MACE-MPA-0 (machine-learned potential) gives Lu6TaO12 (lutetium tantalum oxide) (#148) a frequency of the lowest Γ-point optical mode (negative values denote imaginary frequencies) of 78.48 1/cm.
PBEsol+DMFT predicts that the Fe-Ir compound Fe4Ir (#87) (+2.4% biaxial strain in the (100) plane) has a largest persistent d-electron local moment in the paramagnet of 2.084 μ_B and a largest unscreened (instantaneous) d-shell local moment of 2.506 μ_B.
r2SCAN meta-GGA gives the Cr-Rh compound CrRh5 (#123) (+2.4% uniaxial strain along [100], other dimensions held) an average DOS within approximately ±0.2 eV of the Fermi level of 1.139 states/eV per atom, a strain-induced change in total energy of 11.36 meV/atom and a uniaxial stress (+ tensile, − compressive) of 11.35 GPa.
rev-vdW-DF2 predicts that Sn3Mo2SSe9 (#156) has an average DOS within approximately ±0.4 eV of the Fermi level of 0.409 states/eV per atom.
HSE06 hybrid DFT predicts that ZnN6 (zinc nitride) (#5) (remark: doubtful) has an electron effective mass m* of 1.54 m_0.
LDA (VWN) gives HfTe (hafnium telluride) (#129) (+3.6% biaxial strain in the (001) plane, other dimensions held) (remark: doubtful) an average Fermi velocity of 2.846 10⁵ m/s.
r²SCAN+rVV10 gives Zr2HfS2Se4 (#156) (+1.5% biaxial strain in the (0001) plane, other dimensions held) (remark: doubtful: two programs disagree under rev-vdW-DF2) a calculated bandgap of 0.81 eV.
TM predicts that CrMoRu6 (P-6m2) (+2% uniaxial strain along [11-20]) has an average DOS within approximately ±0.2 eV of the Fermi level of 1.093 states/eV per atom.